First-principles data

* K2Sb2TiS6 (P-3): PBEsol elastic tensor component C33 51.15 GPa, elastic tensor component C44 11.87 GPa